Computed values

Within DFT (LDA), HfZr2TiN4 (Pmm2) (-3% biaxial strain in the (001) plane) is found to have an electronic density of states near the Fermi level (within about 0.2 eV) of 0.346 states/eV per atom. CNNbW (Pmm2) was studied in DFT-PBEsol, where its electronic density of states near the Fermi level (within about 0.2 eV) equals 0.125 states/eV per atom. Within WC, CuIn4Ni (I422) (remark: doubtful: the k-mesh, or the interpolation on it, may be too coarse) is found to have an electronic density of states near the Fermi level (within about 0.2 eV) of 0.439 states/eV per atom. AsNb2P3Ta2 (Pmm2) (+1.2% uniaxial deformation along [100]) was studied in optB86b-vdW (remark: doubtful: the k-mesh, or the interpolation on it, may be too coarse), where its electronic density of states near the Fermi level (within about 0.2 eV) equals 0.123 states/eV per atom. Within rev-vdW-DF2, CoGePt3Si3 (Pm) (biaxially strained by -1.5% in the (001) plane, cell otherwise fixed) is found to have an electronic density of states near the Fermi level (within about 0.2 eV) of 0.280 states/eV per atom. Hg2STe (Fmmm) (external pressure of 4 GPa) was studied in DFT-PBE, where its electronic density of states near the Fermi level (within about 0.2 eV) equals 0.453 states/eV per atom. SiSnTe (P4/nmm) (biaxially strained by +2.4% in the (001) plane, cell otherwise fixed) was studied in LAK, where its electronic density of states near the Fermi level (within about 0.2 eV) equals 0.377 states/eV per atom. AgCo (P-6m2) was studied in DFT-PBE, where its electronic density of states near the Fermi level (within about 0.2 eV) equals 1.088 states/eV per atom, its Fermi velocity averaged over the Fermi surface equals 3.173 10⁵ m/s, its spin polarization near EF equals -72.65 % and its largest atomic spin magnetic moment equals 1.870 Bohr magnetons. ZrWC2 (P-6m2) (+2.4% uniaxial strain along [1-100], other dimensions held) was studied in DFT-PBEsol, where its electronic density of states near the Fermi level (within about 0.2 eV) equals 0.651 states/eV per atom, its Fermi velocity averaged over the Fermi surface equals 3.024 10⁵ m/s, its strain-induced change in total energy equals 9.516 meV atom⁻¹ and its applied uniaxial stress (σ > 0 for tension) equals 11.10 GPa. AlMn3 (Fm-3m) was studied in DFT-PBE (remark: not the ground state), where its electronic density of states near the Fermi level (within about 0.2 eV) equals 1.344 states/eV per atom, its Fermi velocity averaged over the Fermi surface equals 1.505 10⁵ m/s, its spin polarization near EF equals 19.08 % and its largest atomic spin magnetic moment equals 1.052 Bohr magnetons. Within DFT-PBEsol, a two-dimensional structure of BrCd2IP2Sn2 (using the Sn2Ge2P2IBr cell parameters) is found to have an electronic density of states near the Fermi level (within about 0.2 eV) of 0.189 states/eV per atom. PtTe (R-3m) (+2% biaxial strain in the (0001) plane) was studied in PBE+rVV10L, where its electronic density of states near the Fermi level (within about 0.2 eV) equals 0.483 states/eV per atom and its Fermi velocity averaged over the Fermi surface equals 8.167 10⁵ m/s. Within DFT-PBEsol, MnRu2Co (P3m1) (on the lattice of MnFe2Co) is found to have an electronic density of states near the Fermi level (within about 0.2 eV) of 0.934 states/eV per atom and a Fermi velocity averaged over the Fermi surface of 3.958 10⁵ m/s. Within DFT (LDA), HfN5Zr4 (R-3m) (biaxially strained by +1% in the (0001) plane) is found to have an electronic density of states near the Fermi level (within about 0.2 eV) of 0.342 states/eV per atom. Re2S3Se (P3m1) (using the W2S3Se cell parameters) was studied in PBE+D3(BJ), where its electronic density of states near the Fermi level (within about 0.2 eV) equals 0.777 states/eV per atom, its spin polarization near EF equals 14.81 % and its largest atomic spin magnetic moment equals 0.310 Bohr magnetons. Within DFT-PBE, Fe6GePt (P4/mmm) (-0.8% uniaxial deformation along [001]) is found to have an electronic density of states near the Fermi level (within about 0.2 eV) of 0.766 states/eV per atom, a spin polarization near EF of -31.74 %, a largest atomic spin magnetic moment of 2.614 Bohr magnetons, a strain-induced change in total energy of 0.102 meV atom⁻¹ and an applied uniaxial stress (σ > 0 for tension) of -0.385 GPa.